Computed values

LAK on r2SCAN geometries gives an O atom (bonded to 1 In and 2 Zn; 2.85 Å from the defect) at an O vacancy holding two H (charge 0; as two H on metals; the missing O was bonded to 1 Ga and 2 Zn; nearest metals Ga at 1.8 Å, Zn at 2.0 Å, Zn at 2.8 Å, In at 2.9 Å and Ga at 3.7 Å) in InGaZnO₄ in a low-density amorphous state at 4.75 g/cm³ (remark: such values missed their lab check; a learned potential made the glass) a ¹⁷O C_Q of 5.23 MHz.